formula, functional, remark, result
scandium tantalate (11-1) [P2/c] on a tantalum oxynitride (111) [P21/c] substrate, r2SCAN+rVV10 with HSE06 band edges, -, VBM of the film relative to the substrate -1.32 eV; CBM of the film relative to the substrate 1.40 eV
copper(100) [Fm-3m] deposited on silver indium telluride (110) [I-42d], r2SCAN+rVV10, this method failed a lab check: work of separation, work of separation 1.44 J/m²